First-principles data

compound  space group  system  method  remark  isotropic ¹³C hyperfine coupling a [MHz]  axial ¹³C hyperfine coupling b (A∥ = a + 2b) [MHz]
C  Fd-3m  Pd on C's site, charge +1, spin 1/2, about C3v symmetry, nucleus: C with 4 C at 1.49 to 1.56 Å and 1 Pd at 2.51 Å, 1.49 Å from the atom with the most spin, mean of 3 alike  r²SCAN on HSE06 geometries  in a test radical the isotropic part was over 25% off the all-electron value  -19.9  0.99
4H-carborundum  #186  complex of a Be substitutional on Si and a Mg substitutional on Si, 4H polytype, charge -1, spin 1/2, on the hexagonal site of Si and the hexagonal site of Si, about C1 symmetry, nucleus: C with 3 Si at 1.83 to 1.85 Å and 1 Mg at 2.12 Å, 3.38 Å from the atom with the most spin  r²SCAN on HSE06 geometries  may be spin-contaminated; in a test radical the isotropic part was over 25% off the all-electron value  25.0  13.2